Calculated properties

compound	symmetry	system	experiment	theory	computed Eg [eV]
InGaSSe	Pmn21	(100) surface, 9.7 Å film	-	HISS	2.0
Eu (europium)	P63/mmc	(10-10) slab, 9.9 Å film	bulk Eu (phase not stated): band gap 0 eV (metallic, no gap)	PBEsol	0.0
RhPt (100)	P4/nmm	10.9 Å film	-	HSE06	0.0
stannite-type Cu2HgGeTe4 (100)	-	12.3 Å film	-	HSEsol+SOC	0.3
Sc2HfRu3 (101)	P4/mmm	6.0 Å film	-	HSE06	0.0
Mg8La	-	thin (110)-oriented layer, about 14 Å thick ({100} on the underlying cubic axes), with Ca for the outermost Mg	-	BEEF-vdW	0.0
Mg6Bi2N	Fm-3m	(111) surface, 15.6 Å film	-	r2SCAN	0.0
ZrGa2Al (100)	I-4m2	5.8 Å film	-	HSE06	0.0